Computed values

When TiPbGeO5 in C2/c is calculated with MACE-MPA-0 (machine-learned potential) (remark: without LO-TO splitting), the highest phonon wavenumber at q = 0 (without LO–TO splitting) is 786 1/cm.
When TlAgO2 in R-3m is calculated with LDA (remark: doubtful: it includes the strain energy of another functional's geometry), the enthalpy of formation is -0.7 eV per atom.
We ran GGA-PBEsol on K6AsBi in P-6m2 (biaxial ε∥ = +1%, (10-10) plane) and found that its total energy per atom referenced to zero strain is 0.563 meV/atom and its mean in-plane stress (negative in compression) is 0.225 GPa.
When HgCdCu4Cl8 in Amm2 is calculated with r²SCAN+D3(BJ), the effective mass of electrons is 0.35 m_e.
We ran PET-MAD-S 1.6 (machine-learned potential) on CaRbSbI6 in P312 and found that its elastic stiffness coefficient c44 is 3.73 GPa, its Hill-averaged Poisson ratio is 0.337, its longitudinal sound velocity vl (polycrystalline) is 1.717 km/s, its vt (polycrystal) is 0.852 km/s and its ΘD (elastic) is 77.50 K.
When Sn2NiAuCu in P3m1 is calculated with r²SCAN, the calculated Eg is 0.0 eV.
We ran HSE on ZrMn6Ge6 in P6/mmm (spins 120° order) and found that its calculated Eg is 0.0 eV.
We ran PET-OMat-S (machine-learned potential) on Cu2Cd3Ca2 in C2/m (biaxial ε∥ = +0.8%, (001) plane) and found that its total energy per atom referenced to zero strain is 0.570 meV/atom and its mean in-plane stress (negative in compression) is 0.498 GPa.
We ran MACE-MPA-0 (machine-learned potential) on V4Ta3Hf in Cmmm (remark: without LO-TO splitting) and found that its highest phonon wavenumber at q = 0 (without LO–TO splitting) is 192 1/cm.
We ran GGA-PBEsol on SnGa2Sc2O8 in C2/m and found that its mean atomic volume is 12 Å³/atom.
When AgNbGe2 in P4/nmm is calculated with HSE, the DOS within ~0.2 eV of EF is 0.273 states/eV per atom.
We ran r²SCAN+D3(BJ) on C2N2Se3 in Pnma (at 2 GPa) and found that its calculated smallest direct gap is 2.118 eV.
We ran MACE-MPA-0+D3(BJ) (machine-learned potential) on AgScSrTe3 in Cmcm and found that its VRH shear modulus G is 20.72 GPa, its aggregate Young's modulus Y (VRH) is 53.25 GPa, its ΔE (vs. P21/m phase) is 22.97 meV/atom, its Hill-averaged Poisson ratio is 0.285, its longitudinal sound velocity vl (polycrystalline) is 3.328 km/s and its vt (polycrystal) is 1.825 km/s.
When FeNa2Br4 in Cmmm (parallel (FM) spin order) is calculated with r²SCAN, the largest on-site spin moment is 3.508 Bohr magnetons.
When Hf4Se5S3 in Pm (ordered, space group Pm, 46% unlike pairs) is calculated with HSE06+D3, the calculated Eg is 1.2 eV.
When In4Fe3Mn in P4/mmm is calculated with LDA (remark: doubtful: it relaxed to a cell whose proportions differ from the given one's by over 8%), the incompressibility is 101 GPa.
We ran WC on Ni3CaSi2 in P6/mmm (biaxial ε∥ = -2%, (10-10) plane) and found that its calculated Eg is 0.0 eV.
We ran HSE06+D3 on Br in Cmce (at 2 GPa) and found that its calculated Eg is 2.7 eV.
We ran AM05 on ZnPd3 in Fm-3m and found that its calculated Eg is 0.0 eV.
We ran LDA on nitrogen in P63/mmc (biaxial ε∥ = -2%, (0001) plane) and found that its hole effective mass (harmonic mean over directions) is 2.486 m_e, its total energy per atom referenced to zero strain is 0.893 meV/atom and its mean in-plane stress (negative in compression) is -0.172 GPa.
We ran LDA on ZrMoWO8 in Cm (at 3 GPa) and found that its calculated smallest direct gap is 3.159 eV.
We ran PET-OMat-S (machine-learned potential) on Al4CuRu3 in Cmmm and found that its incompressibility is 170 GPa.
We ran r²SCAN on Hf3Ta4TiSi4 in Amm2 (+2% biaxial strain in the (001) plane, other dimensions held) and found that its DOS within ~0.4 eV of EF is 0.516 states/eV per atom, its total energy per atom referenced to zero strain is 17.17 meV/atom and its mean in-plane stress (negative in compression) is 7.823 GPa.
When CsRb3Gd4Se8 in R-3m is calculated with HSE, the calculated Eg is 2.5 eV.
We ran rVV10 on C6H7N3O3 in P21/c (+0.8% biaxial strain in the (001) plane) (remark: doubtful) and found that its hole effective mass (harmonic mean over directions) is 5.034 m_e.
We ran LAK on magnesium thiogallate in R3m (remark: doubtful) and found that its hole effective mass (harmonic mean over directions) is 0.914 m_e.
When MoWNb2Se8 in Pmm2 (uniaxially strained by +0.75% along [100]) is calculated with r²SCAN+D3(BJ), the longest Nb–X distance (X = first-shell neighbor) is 2.582 Å and the mean lateral strain ε_lat is -0.147 %.
We ran GGA-PBEsol on Mn3MgSe2Te2 in P3m1 and found that its mean atomic volume is 28 Å³/atom.
We ran HISS+SOC on GaZr5HfSb2 in Amm2 (biaxial ε∥ = -2%, (001) plane) and found that its DOS within ~0.2 eV of EF is 0.265 states/eV per atom.
We ran GGA-PBEsol on Cu6MnTiSc4 in P-3m1 and found that its enthalpy of formation is -0.1 eV per atom.
When Al5In3Sb7As in R3m (constrained to the Ga3Al5Sb7As lattice) is calculated with GW (G₀W₀@r²SCAN), the calculated Eg is 0.6 eV.
We ran GGA-PBEsol on Cu2Mo5 in C2/m and found that its mean atomic volume is 14 Å³/atom.